Computed values

Q: What does DFT (r2SCAN) give for trigonal sodium rhenium oxide (Na3ReO5) in P3121?
A: The electron density of states mass is 11 m_e, the effective density of conduction states at 300 K is 9.3e+20 per cm³, the distance to the next conduction band is 0.02 eV, the hole mass is 27 m_e, the hole density of states mass is 27 m_e and the effective density of valence states at 300 K is 3.6e+21 per cm³.

Task: estimate the DFT (r2SCAN) result for orthorhombic protactinium vanadium oxide (PaVO4) in Cmmm.
Answer: electron density of states mass 2.2 m_e, effective density of conduction states at 300 K 7.9e+19 per cm³, distance to the next conduction band of its spin 0.86 eV, distance to the conduction bottom of the other spin 0.88 eV, hole mass 3.3 m_e and hole density of states mass 2.1 m_e

Q: What does DFT (r2SCAN) give for trigonal sodium lithium magnesium selenide (NaLiMgSe2) in P3m1?
A: The electron density of states mass is 0.24 m_e, the effective density of conduction states at 300 K is 2.9e+18 per cm³, the distance to the next conduction band is 2.12 eV, the hole mass is 1.7 m_e, the hole density of states mass is 3.5 m_e and the effective density of valence states at 300 K is 1.6e+20 per cm³.

Q: What does r²SCAN+U give for orthorhombic sodium copper nickel fluoride (Na2CuNiF7) in Imma?
A: The electron density of states mass is 3.5 m_e, the effective density of conduction states at 300 K is 1.6e+20 per cm³, the distance to the next conduction band of its spin is 0.04 eV, the distance to the conduction bottom of the other spin is 3.95 eV, the hole mass is 1.8 m_e and the hole density of states mass is 1.1 m_e.

Q: What does r²SCAN+U give for triclinic calcium manganese oxide (CaMn4O8) in P-1?
A: The electron density of states mass is 5.5 m_e, the effective density of conduction states at 300 K is 3.2e+20 per cm³, the distance to the next conduction band of its spin is 0.40 eV, the hole mass is 2.6 m_e, the hole density of states mass is 4.1 m_e and the effective density of valence states at 300 K is 2.1e+20 per cm³.

Task: estimate the r²SCAN+rVV10 result for orthorhombic potassium tin arsenide (KSn3As3) in Pnma.
Answer: electron density of states mass 0.60 m_e, effective density of conduction states at 300 K 1.2e+19 per cm³, distance to the next conduction band 0.00 eV, hole mass 0.46 m_e, hole density of states mass 0.81 m_e and effective density of valence states at 300 K 1.8e+19 per cm³

Q: What does DFT (r2SCAN) give for monoclinic RaSeO3 in P21/m?
A: The electron density of states mass is 2.6 m_e, the effective density of conduction states at 300 K is 1e+20 per cm³, the distance to the next conduction band is 0.13 eV, the hole mass is 2.3 m_e, the hole density of states mass is 3.7 m_e and the effective density of valence states at 300 K is 1.8e+20 per cm³.

Task: estimate the r²SCAN+rVV10 result for monoclinic cesium copper titanium selenide (CsCu3TiSe4) in P21/m.
Answer: electron density of states mass 6.5 m_e, effective density of conduction states at 300 K 4.1e+20 per cm³, distance to the next conduction band 0.00 eV, hole mass 0.90 m_e, hole density of states mass 1.9 m_e and effective density of valence states at 300 K 6.4e+19 per cm³

Q: What does DFT (r2SCAN) give for Tl2F3 in C2/m?
A: The electron density of states mass is 0.88 m_e, the effective density of conduction states at 300 K is 2.1e+19 per cm³, the distance to the next conduction band is 3.26 eV, the hole mass is 3.3 m_e, the hole density of states mass is 5.5 m_e and the effective density of valence states at 300 K is 3.2e+20 per cm³.

Q: What does r²SCAN+rVV10 give for tetragonal titanium fluoride (TiF4) in I4/mmm?
A: The electron density of states mass is 3.8 m_e, the effective density of conduction states at 300 K is 1.9e+20 per cm³, the distance to the next conduction band is 1.23 eV, the hole mass is 3.4 m_e, the hole density of states mass is 9.2 m_e and the effective density of valence states at 300 K is 7e+20 per cm³.

Q: What does r²SCAN+rVV10 give for triclinic C18H12Br2N2Pd in P-1?
A: The electron density of states mass is 6.2 m_e, the effective density of conduction states at 300 K is 3.9e+20 per cm³, the distance to the next conduction band is 0.09 eV, the hole mass is 12 m_e, the hole density of states mass is 8.5 m_e and the effective density of valence states at 300 K is 6.2e+20 per cm³.

Q: What does r²SCAN+U give for trigonal K3FeP2O8 in P-3m1?
A: The electron density of states mass is 9.3 m_e, the effective density of conduction states at 300 K is 7.1e+20 per cm³, the distance to the next conduction band of its spin is 0.07 eV, the hole mass is 3.6 m_e, the hole density of states mass is 6.6 m_e and the effective density of valence states at 300 K is 4.3e+20 per cm³.